Calculated properties

When an N atom (in C12H29N3Ta; bonded to C and Ta; accepting an H bond from O) of the adsorbed product of the step O-H* + Ta(NtBu)(NEt2)3 → O-Ta(NtBu)(NEt2)2* + HNEt2 on hydroxylated hexagonal La<sub>2</sub>O<sub>3</sub>(0001) surface at a coverage of 10.0 OH nm⁻² (coverage 0.83 per nm²) is calculated with r2SCAN on r2SCAN+rVV10 geometries (remark: one of several forms of this termination; the surface is metastable, as it has a lower form; the product may have lower forms), the ground-state Bader charge of N is -1.34 e.
We ran PBEsol ΔSCF on r2SCAN+rVV10 geometries on an F atom (in C5HF6O2; bonded to C; F-C 1.32 Å; one of 2 alike) of reacted hexafluoroacetylacetone (enol) (split into C5HF6O2 (on Hf and O) and H (on O)) on clean (001) face of HfO<sub>2</sub> in the monoclinic phase (coverage 0.95 per nm²) (remark: not checked against measurements; the surface is metastable, as it has a lower form; other products may be lower) and found that its core-level F 1s binding-energy shift (relative to F bonded to C in gaseous Hhfac, F-C 1.35 Å) is -0.98 eV.
When a C atom (bonded to 3 H and C; C-C 1.52 Å; one of 8 alike) of intact adsorbed Ta(NtBu)(NEt2)3 on bare α-Al2O3(0001) (coverage 0.73 per nm²) is calculated with r2SCAN ΔSCF on r2SCAN+rVV10 geometries (remark: its lab check passed, but had no case like this; partly dissociated, with a bond stretched by over 18%), the C 1s binding energy (referenced to the vacuum level of the adsorbate-free surface, calibrated to one measured line) is 289.79 eV.
We ran RPBE on rescaled r2SCAN geometries on a free-standing 1.34 nm diameter [0001] nanowire of TaN (tantalum nitride) (P-6m2, hexagonal) (38 atoms per repeat, as Ta19N19, 300 K, current along the wire) (remark: not checked against measurements; a lower magnetic state may have been missed) and found that its G<sub>ball</sub> is 7.46 G₀, its area-specific ballistic conductance G<sub>bal</sub>/A is 0.400 ×10¹⁵ S/m², its area-normalized ballistic conductance relative to bulk is 14.3, its σ/σ<sub>bulk</sub> (same constant τ) is 11.7 and its G↑/(G↑ + G↓) in the ballistic limit (↑ = majority spin) is 49 %.
When a free-standing (111) slab of monoclinic (P21/c) HfO<sub>2</sub> with 6 cation layers (bare, doped with 1 La for Hf and 1 interstitial H per 49 Å² cell, dopants in the second cation layer) is calculated with PBEsol on r2SCAN+rVV10 geometries (remark: not checked against measurements), the solution energy with chemical potentials set by H<sub>2</sub>O, hexagonal La<sub>2</sub>O<sub>3</sub> and monoclinic HfO<sub>2</sub> is -0.060 eV per La and the E<sub>vac</sub> offset change vs. undoped film (dopant-side face − far face) is -0.27 eV.
We ran ωB97M-V//ωB97X-D3(BJ) on the gas-phase protolysis WH2Cp2 + H2O2 → WH(OOH)Cp2 + H2 (remark: this method missed its lab check on transition metals' reaction enthalpies) and found that its 298 K reaction enthalpy is -17.6 kJ mol⁻¹, its reaction free energy ΔG at 100 °C and 1 bar is -0.5 kJ mol⁻¹, its reaction free energy ΔG at 200 °C and 1 bar is 3.7 kJ mol⁻¹, its reaction free energy ΔG at 300 °C and 1 bar is 7.6 kJ mol⁻¹ and its reaction free energy ΔG at 400 °C and 1 bar is 11.2 kJ mol⁻¹.
We ran r²SCAN on the Al<sub>Ga</sub>-V<sub>Ga</sub> complex in InGaZnO<sub>4</sub> (indium gallium zinc oxide) (P2/m, monoclinic) (with its cations ordered, net spin 0 μB at charge -1 and 1 μB at charge -2, in a metastable form at charge -1) (remark: one charge is never the lowest (negative U); a lower electronic state was found; less sure for a partly filled level; such barriers missed their lab check, and real ones can be far lower) and found that its E<sub>b</sub>,p (classical, CC diagram, q = -2 before capture) is 0.00 eV and its hole capture barrier from Marcus theory (initial charge state -2) is 0.00 eV.
We ran HSE06 on r2SCAN+rVV10 geometries on Ca-doped orthorhombic Pbcn Hf<sub>0.75</sub>Zr<sub>0.25</sub>O<sub>2</sub> with 3.12% of cation sites doped and charge-compensating O vacancies on 1.56% of O sites (stress-free, one quasi-random Hf23Zr8CaO63 cell) (remark: not checked against measurements) and found that its computed band gap (counting any defect levels) is 5.26 eV.
When the band of the Si-O stretch of OH bonded to Si (one mode per cell) at the reacting site after the step O-H* + SiMe3(NMe2) → O-SiMe3* + HNMe2 on β-phase Si<sub>3</sub>N<sub>4</sub> (0001) surface with areal densities of 6.0 OH/nm² and 6.0 NH/nm² (1.5 nm² cell) is calculated with rev-vdW-DF2 (remark: the product may have lower forms), the mean bond distance of the stretching bonds is 1.646 Å.
We ran PBEsol ΔSCF on r2SCAN+rVV10 geometries on a C atom (bonded to 3 H, and to Si of the surface) of intact adsorbed CH3 on clean (001)-oriented C54 TiSi<sub>2</sub> surface (coverage 0.64 per nm²) (remark: not checked against measurements; the thin slab distorts; the surface is metastable, as it has a lower form) and found that its shift in C 1s core ionisation energy (binding energy plus adsorbate-free surface work function) relative to carbon attached to 4 H in CH<sub>4</sub> gas is -2.65 eV.
We ran r2SCAN+rVV10 on the reaction O-Mg(C5H5)* + H2O2 → O-Mg(OOH)* + CpH (co-reactant's ligand exchange; following O-H* + MgCp2 → O-Mg(C5H5)* + CpH; the grafted Mg is bonded to one O and one OH of the surface) on α-cristobalite SiO<sub>2</sub>(101) slab with 4.9 single Si–OH groups per square nanometer of surface (1.63 nm² cell) and found that its position of the slab's highest filled level on the vacuum scale prior to the reaction step is -5.92 eV, its E<sub>LUMO</sub> − E<sub>vac</sub> of the slab before reaction is -1.74 eV, its change in the slab's outward dipole per supercell on going from the initial surface to the saddle point is 0.28 e Å and its q<sub>Hirshfeld</sub>(reacting Mg) at the TS is 0.48 e.
When a free-standing 1H-WS<sub>2</sub> monolayer with one top-face S monovacancy and a single Si atom on the sheet is calculated with HSE06-D3(BJ) on r2SCAN+rVV10 geometries (remark: r2SCAN+rVV10 missed the one such barrier measured; bonds of the sheet break open; partly strain, at r2SCAN+rVV10's lattice constant), the E<sub>TS</sub> for permeation (relative to the free atom) is 0.22 eV and the E<sub>TS</sub> for crossing the sheet vs an adatom on the pristine sheet is 1.69 eV.